La$_6$NbO$_{12}$ [No. 148] | HSE06 (remark: doubtful: it includes the strain energy of another functional's geometry) | E$_f$ -3.3 eV per atom
Pb$_6$S$_2$Se$_3$Te [No. 156], neutral Se on the S site (Se$_{\mathrm{S}}$) (site 1 of 2), 36-atom cell | LDA | theoretical maximum bandgap in the neighbourhood of the Fermi energy 0.316 eV | theoretical energy gap between occupied and unoccupied states 0.316 eV
BaCo$_2$N$_2$ [No. 140], O-for-N substitution (O$_{\mathrm{N}}$), 1 in 12 | WC (remark: doubtful: it includes the strain energy of another functional's geometry) | substitutional energy -0.9 eV
GdPtAl$_4$Ge$_2$ [No. 12] | HISS | N(E) within ~0.4 eV of E$_F$ 0.151 states/eV per atom | spin polarisation in the vicinity of the Fermi level 10.62 % | maximum local spin moment 7.095 μB
MgCd$_3$Zn$_2$O$_6$ [No. 6], neutral Zn on the Cd site (Zn$_{\mathrm{Cd}}$) (site 2 of 3), 24-atom cell, from the pure elements | SCAN+rVV10 (remark: doubtful: it includes the strain energy of another functional's geometry) | E$_f$ -1.0 eV
AgCd2GaS4 [I-42m], (100) surface, 11.5 Å film | HSE12 | electron affinity χ 4.7 eV
Ba3In2O4S2 [I4/mmm], neutral O vacancy, 33-atom cell, from the pure elements | PBEsol | E$_f$ 3.1 eV
ZnInNO [Pmc21], Cd substituting for In, 1 in 8 | PBEsol (remark: doubtful: the moment doesn't fit the electron count, so bands are partly filled on this k-mesh) | total magnetization of the cell 0.557 μB | maximum local spin moment 0.095 μB
Ge7Si7C2 [Cm], neutral Ge vacancy (site 3 of 7), 32-atom cell, from the pure elements | SCAN+rVV10 (remark: doubtful: it includes the strain energy of another functional's geometry) | E$_f$ 1.8 eV
Cd5S3Se2 [Imm2], (010) surface, 10.5 Å film | HISS (remark: doubtful: it includes the strain energy of another functional's geometry) | γ$_{surf}$ 0.4 J/m2
RuCu [No. 187], (11$\bar{2}$0) surface, 7.8 Å film | BLYP | vacuum work function 4.2 eV
Nb3Au [Pm-3n] | revTPSS | N(E) within ~0.4 eV of E$_F$ 1.178 states/eV per atom
Zr$_3$O [No. 167], Cl-for-O substitution (Cl$_{\mathrm{O}}$), 1 in 8 | HSE06 | N(E) within ~0.4 eV of E$_F$ 0.398 states/eV per atom
NbAu2 [P6/mmm], Pt substituting for Au, 5.56% Pt | PBEsol | N(E) within ~0.4 eV of E$_F$ 0.329 states/eV per atom
Sr$_2$Ag$_2$PBi [No. 156], (11$\bar{2}$0) surface, 4.6 Å film | HISS | electron affinity χ 2.4 eV
Zr$_3$Ti$_3$CoSe$_2$ [No. 189] | HSE06 | stiffness matrix element C33 249.6 GPa | stiffness matrix element C44 107.5 GPa | Poisson's ratio ν$_H$ in the Hill approximation 0.250
BaCuGe$_3$ [No. 107] | PET-OMat-S (machine-learned potential) | G$_{VRH}$ 28.34 GPa | VRH-averaged elastic modulus E 73.18 GPa | stiffness matrix element C11 85.69 GPa | stiffness matrix element C12 53.46 GPa | stiffness matrix element C13 40.07 GPa | stiffness matrix element C33 87.72 GPa
Pt$_3$Cu [No. 166], (10$\bar{1}$0) surface, 4.7 Å film | PBEsol | vacuum work function 5.7 eV
Pb$_7$S$_3$Se$_2$Te$_2$ [No. 1], Cl-for-Se substitution (Cl$_{\mathrm{Se}}$) (site 1 of 2), 1 in 4 | HSE06 | theoretical maximum bandgap in the neighbourhood of the Fermi energy 0.779 eV | theoretical energy gap between occupied and unoccupied states 0.000 eV
Co2Pd3Ni [P3m1], (11-20) surface, 5.3 Å film | HSE06 | total magnetic moment per atom 1.0 Bohr magnetons per atom
ordered InAs$_{0.4}$Sb$_{0.6}$ [No. 12], neutral vacant Sb site (Va$_{\mathrm{Sb}}$) (site 1 of 2), 30-atom cell, from the pure elements | MACE-MPA-0 (machine-learned potential) | E$_f$ 0.1 eV
BaCa$_2$Mg$_2$Sn$_2$ [No. 166], Pb-for-Mg substitution (Pb$_{\mathrm{Mg}}$), 1 in 8 | mTASK | N(E) within ~0.4 eV of E$_F$ 0.141 states/eV per atom
Ag$_3$TeS$_3$ [No. 11], neutral vacant S site (Va$_{\mathrm{S}}$) (site 1 of 3), 28-atom cell | PBEsol | average displacement of first-nearest-neighbor atoms away from the defect site -0.629 Å | maximum host-atom displacement 1.244 Å
Sr$_2$Pd$_4$CuSi$_3$ [No. 115] | r2SCAN+rVV10+SOC | N(E) within ~0.4 eV of E$_F$ 0.485 states/eV per atom